Computed values

N on O's site in amorphous In-Ga oxide (In:Ga = 1:1), charge +1, as N bonded to an O, with O bonded to Ga at 1.93 Å, In at 2.28 Å, and N bonded to Ga at 1.97 Å, Ga at 2.03 Å, In at 2.21 Å by r²SCAN (remark: a learned potential made the glass) -> O-N bond length 1.518 Å, highest harmonic wavenumber of the defect's atoms, with the host held 786 cm-1, Bader charge of that O -0.91 e, Bader charge of that N -0.95 e
reaction Ir(CH2CHCHCH2)(Cp)* + O* → Ir(CH2CHCCH2)(Cp)* + OH* on Ir(211) by harmonic transition-state theory on rev-vdW-DF2 (remark: this method missed its lab check on barriers; the barrier may be far too high, as the path may not begin at the reactant's lowest pose) -> log10 of the forward rate constant in s⁻¹ (200 °C, per site at unit coverages) -10.0, log10 of the forward rate constant in s⁻¹ (300 °C, per site at unit coverages) -5.9, log10 of the forward rate constant in s⁻¹ (400 °C, per site at unit coverages) -2.9, log10 of the backward rate constant in s⁻¹ (300 °C, per site at unit coverages) -14.4
N migration toward the Si-terminated (111) face of NiSi<sub>2</sub> from below, areal density 2.0 N atoms/nm², from the strongest binding site no more than 2.58 Å below the surface to the strongest one on it by RPBE + harmonic transition-state theory on rescaled rev-vdW-DF2 geometries and vibrations (remark: not checked against measurements; a whole plane shifted sideways, so it may depend on the slab's size) -> log10 of the rate constant in s⁻¹ (200 °C) 5.2, log10 of the rate constant in s⁻¹ (300 °C) 6.6, log10 of the rate constant in s⁻¹ (400 °C) 7.6
hydroxylated α-cristobalite SiO<sub>2</sub>(101) (single silanols, 4.9 OH/nm²), Hf atom (in Cl3H2HfO3Zr; bonded to 2 O and 3 Cl) of the adsorbed product of the step Zr-O-H* + HfCl4 → Zr-O-HfCl3* + HCl (earlier: ZrCl4 binds at O-H and loses Cl as HCl, then H2O replaces the grafted group's Cl with OH, releasing HCl (three times)), surface coverage 0.61 nm⁻² by r²SCAN on r²SCAN+rVV10 geometries (remark: the product may have lower forms) -> Bader charge of Hf (ground state) 2.45 e, Bader charge of Hf (with the core hole, counting its charge) 2.50 e, adsorbate's gain of Bader electrons with the core hole (which overstates the charge transfer) 0.11